Simulation summary

formula & symmetry & system & theory & remark & result \\
\hline
TiIrRhPt & Pmmm & - & r2SCAN+SOC & - & near-Fermi-level density of states (DOS, window half-width ≈ 0.4 eV) 0.513 states/eV per atom; formation energy referenced to the P4/mmm phases of TiIrPt$_{2}$ and TiIrRh$_{2}$ -45.96 meV per atom \\
GaPdO$_{2}$ & R-3m & - & optB88-vdW & - & near-Fermi-level density of states (DOS, window half-width ≈ 0.4 eV) 0.191 states/eV per atom \\
AgMgCo$_{2}$Hf$_{8}$ & I4/mmm & - & PBEsol+SOC & - & near-Fermi-level density of states (DOS, window half-width ≈ 0.4 eV) 0.737 states/eV per atom; largest local magnetic moment (spin contribution) 0.653 μB; largest orbital moment magnitude on any atom 0.049 μB \\
PdNi$_{5}$Hf$_{3}$Mg$_{3}$ & Cmm2 & - & optB88-vdW & - & near-Fermi-level density of states (DOS, window half-width ≈ 0.4 eV) 0.612 states/eV per atom \\
Si$_{2}$GeP$_{4}$ & Imma & - & LDA (VWN) & - & near-Fermi-level density of states (DOS, window half-width ≈ 0.4 eV) 0.412 states/eV per atom \\
CoIr$_{5}$ & P4/mmm & - & optB86b-vdW & - & near-Fermi-level density of states (DOS, window half-width ≈ 0.4 eV) 1.068 states/eV per atom; largest local magnetic moment (spin contribution) 1.091 μB \\
TiTa$_{2}$Si$_{3}$C$_{6}$ & P3m1 & strained +1.2% in shear between [0001] and [11-20] & GGA-PBEsol & - & near-Fermi-level density of states (DOS, window half-width ≈ 0.4 eV) 0.310 states/eV per atom; strain energy E$_{s}$ 0.244 meV per atom; shear stress τ 0.559 GPa \\
FeRbO$_{3}$ & R-3m & - & rMS-RPBEl & - & near-Fermi-level density of states (DOS, window half-width ≈ 0.4 eV) 0.359 states/eV per atom \\
Ni$_{2}$LaP$_{2}$ & I4/mmm & - & GGA-PBEsol & - & near-Fermi-level density of states (DOS, window half-width ≈ 0.4 eV) 0.435 states/eV per atom; highest Γ-point phonon frequency of the simulation cell 353.9 cm-1 \\
NbTiSe & P4/nmm & - & vdW-DF-cx & - & near-Fermi-level density of states (DOS, window half-width ≈ 0.4 eV) 0.675 states/eV per atom \\
TlMnTi$_{2}$ & P4/mmm & - & HSE & doubtful: it relaxed to a cell whose proportions differ from the given one's by over 8% & near-Fermi-level density of states (DOS, window half-width ≈ 0.4 eV) 0.368 states/eV per atom \\
NiCu$_{2}$Co & C2/m & - & OFR2 & - & near-Fermi-level density of states (DOS, window half-width ≈ 0.4 eV) 0.855 states/eV per atom; DOS spin polarization near E$_{F}$ -42.72 %; largest local magnetic moment (spin contribution) 1.666 μB \\
MgCuIr$_{2}$ & Cmm2 & - & HSE & - & near-Fermi-level density of states (DOS, window half-width ≈ 0.4 eV) 0.513 states/eV per atom \\
Zr$_{3}$O$_{2}$S & P6$_{3}$/mmc & using the Zr$_{3}$C$_{2}$S cell parameters & OFR2 & - & near-Fermi-level density of states (DOS, window half-width ≈ 0.4 eV) 0.574 states/eV per atom \\
Ni$_{5}$V & P-1 & - & r²SCAN & - & near-Fermi-level density of states (DOS, window half-width ≈ 0.4 eV) 1.068 states/eV per atom \\
PtNi$_{2}$B$_{3}$ & C2/m & - & r2SCAN+rVV10 & - & near-Fermi-level density of states (DOS, window half-width ≈ 0.4 eV) 0.231 states/eV per atom; formation energy referenced to the R-3m phases of PtB and NiB -13.93 meV per atom \\